formula, space group, theory, maximum site-projected spin moment [μ_B]
CsFe12Zn, Fm-3c, GGA-PBE, 2.580